cubic TiC(100) deposited on rock-salt SrPo(100); r²SCAN+rVV10 with HSE06 band edges (remark: this method failed a lab check: a barrier's change between two metals on one substrate); ΦBn 1.60 eV; ΦBp -0.11 eV
MoB on c-BN(110); r²SCAN with HSE06 band edges (remark: this method failed its lab check); ΦBn 3.09 eV; ΦBp 2.69 eV
single-layer GaS/Ta2Se interface; r²SCAN+rVV10 with HSE06 band edges (remark: this method failed a lab check: a barrier's change between two contacts, against spectra); ΦBn 0.38 eV; ΦBp 2.895 eV
rock-salt PaN(100) deposited on monoclinic ZnAs2(100); r²SCAN+rVV10 with HSE06 band edges (remark: this method failed a lab check: a barrier's change between two metals on one substrate); ΦBn 0.07 eV; ΦBp 0.81 eV
ReB2/AlAs(001) Schottky contact; r²SCAN with HSE06 band edges (remark: this method failed its lab check); ΦBn 1.11 eV; ΦBp 0.88 eV
R-3m B13C2(01-12) on Fm-3m HgF2(110); r²SCAN+rVV10 with HSE06 band edges (remark: this method failed a lab check: a barrier's change between two metals on one substrate); ΦBn -0.24 eV; ΦBp 2.72 eV
monolayer SnS2 on Sb(01-12); r²SCAN+rVV10 with HSE06 band edges (remark: this method failed a lab check: a barrier's change between two contacts, against spectra); ΦBn 0.227 eV; ΦBp 2.236 eV
La5Si3/Si(001) Schottky contact, with interfacial Ge; r²SCAN with HSE06 band edges (remark: this method failed its lab check); ΦBn 0.31 eV; ΦBp 0.81 eV
Mo(110)/polar orthorhombic hafnia-structured ZrO2(100); r²SCAN+rVV10 with HSE06 band edges; ΦBn 1.22 eV
tetragonal MnPd(001) deposited on tetragonal InGaP2(001) [zincblende (100)]; r²SCAN+rVV10 with HSE06 band edges (remark: this method failed a lab check: a barrier's change between two metals on one substrate); ΦBn 1.37 eV; ΦBp 0.41 eV
Mo(110)/Y2Si2O7(110); r²SCAN+rVV10 with HSE06 band edges; ΦBn 1.95 eV
cubic YPd3(110) deposited on trigonal SiO2(01-11); r²SCAN+rVV10 with HSE06 band edges (remark: this method failed a lab check: a barrier's change between two metals on one substrate); ΦBn 3.11 eV; ΦBp 4.75 eV
Pnma NiSi(001) on C2/c Y2MoO6(110); r²SCAN+rVV10 with HSE06 band edges (remark: this method failed a lab check: a barrier's change between two metals on one substrate); ΦBn 0.31 eV; ΦBp 3.02 eV
Ni3Al on α-Ga2O3(0001); r²SCAN with HSE06 band edges (remark: this method failed its lab check); ΦBn 0.24 eV; ΦBp 4.39 eV
HfNi2Ga/CdSe(000-1) Schottky contact; r²SCAN with HSE06 band edges (remark: this method failed its lab check); ΦBn 0.08 eV; ΦBp 1.33 eV
MgIr2 on GaP(110); r²SCAN with HSE06 band edges (remark: this method failed its lab check); ΦBn 1.18 eV; ΦBp 1.05 eV
P-3m1 PtSe2(0001) on P21/m PbTi3O7(001); r²SCAN+rVV10 with HSE06 band edges (remark: this method failed a lab check: a barrier's change between two metals on one substrate); ΦBn 1.75 eV; ΦBp 1.54 eV
TiAl2/BAs(001) Schottky contact; r²SCAN with HSE06 band edges (remark: this method failed its lab check); ΦBn 0.88 eV; ΦBp 0.89 eV
MAX-phase Zr2InN(0001) deposited on α-BiTaO4(010); r²SCAN+rVV10 with HSE06 band edges (remark: this method failed a lab check: a barrier's change between two metals on one substrate); ΦBn 1.07 eV; ΦBp 3.14 eV
AgZn on SiGe(110); r²SCAN with HSE06 band edges (remark: this method failed its lab check); ΦBn 0.84 eV; ΦBp 0.19 eV
pyrite-type PdSb2(110) deposited on cubic SrO(100); r²SCAN+rVV10 with HSE06 band edges (remark: this method failed a lab check: a barrier's change between two metals on one substrate); ΦBn 2.04 eV; ΦBp 2.73 eV
orthorhombic TiSi(210) deposited on hexagonal ZnO(10-10); r²SCAN+rVV10 with HSE06 band edges (remark: this method failed a lab check: a barrier's change between two metals on one substrate); ΦBn 0.02 eV; ΦBp 2.50 eV
Si0.8Ti0.2O2 deposited on Ge; r²SCAN with hybrid band edges (remark: a learned potential made the glass; this method failed its lab check); conduction band offset (CBO, barrier for electrons) 2.735 eV; valence band offset (VBO, barrier for holes) 4.405 eV
CrB-type TaB(010) deposited on orthorhombic SrZrO3(001); r²SCAN+rVV10 with HSE06 band edges (remark: this method failed a lab check: a barrier's change between two metals on one substrate); ΦBn 1.28 eV; ΦBp 4.02 eV
monolayer phosphorene on Sn(100); r²SCAN+rVV10 with HSE06 band edges (remark: this method failed a lab check: a barrier's change between two contacts, against spectra); ΦBn 0.499 eV; ΦBp 1.018 eV
TiSe on AlGaN2(0001); r²SCAN with HSE06 band edges (remark: this method failed its lab check); ΦBn 0.78 eV; ΦBp 3.40 eV
Ta3B4 on CdS(10-10); r²SCAN with HSE06 band edges (remark: this method failed its lab check); ΦBn 0.07 eV; ΦBp 2.09 eV
monolayer α-In2Se3 (tetrahedral In down) on TaS2; r²SCAN+rVV10 with HSE06 band edges (remark: this method failed a lab check: a barrier's change between two contacts, against spectra); ΦBn 1.335 eV; ΦBp 0.202 eV
Pd3Sn/Si(111) Schottky contact; r²SCAN with HSE06 band edges (remark: this method failed its lab check); ΦBn 0.66 eV; ΦBp 0.46 eV
Ni/InGaP2(110) Schottky contact; r²SCAN with HSE06 band edges (remark: this method failed a lab check: a barrier's change between two contacts on one III–V crystal; this method failed a lab check: a barrier's change between two nitrides or other such compounds on Si or Ge); ΦBn 0.97 eV; ΦBp 0.76 eV
Ni4B3/GaN(10-10) Schottky contact; r²SCAN with HSE06 band edges (remark: this method failed its lab check); ΦBn 0.95 eV; ΦBp 2.20 eV
MgIr2/Ge(111) Schottky contact; r²SCAN with HSE06 band edges (remark: this method failed its lab check); ΦBn 0.66 eV; ΦBp 0.00 eV